According to DFT (PBEsol), CdPb5S6 (space group C2/m) (remark: doubtful) has a mean high-frequency relative permittivity of 15.83 and a directionally averaged long-wavelength refractive index of 3.979.